DFT results

SbS2 in C2/m, Hf on Sb's site by the study of a defect (r²SCAN+rVV10, against HSE06's band edges) → formation energy of the defect with the Fermi level at mid-gap, under growth conditions that favour it 1.69 eV
Lu17PdAl6O36 in P1 by DFT (r2SCAN) (remark: the magnetic order is undecided) → maximum magnetic moment on an individual atom 0.51 Bohr magnetons, μ_0M_s 0.02 T, E(lowest non-FM order) − E(FM) 0.0 meV per magnetic atom
trigonal Hf2(CN2)N2 in P-3m1, no. 164 by r²SCANh → calculated minimum direct band gap 3.78 eV, calculated electronic band gap Eg with SOC included 3.46 eV, mass per unit volume 8.23 g/cm³, E_hull (compound itself excluded from the hull) -38 meV per atom
α-quartz-type GaAsO4 in P3121, (01-12) surface by DFT (r2SCAN) → surface energy γ 0.75 J m-2